Computed values

PBE0-D3(BJ)//ωB97X-D3(BJ) run on gas-phase dissociative ionization e⁻ + CaMe → Ca⁺ + CH3 + 2 e⁻ (remark: not checked against measurements) finished: thermodynamic energy threshold E_thr at 0 K = 7.61 eV
CCSD(T)//ωB97X-D3(BJ) run on O-atom loss on electron ionization of gaseous RuOI (products: RuI⁺ + O + 2 e⁻) (remark: not checked against measurements; some of this molecule's thresholds have a large triples correction; a ground state's spin is unsure) finished: thermodynamic energy threshold E_thr at 0 K = 12.56 eV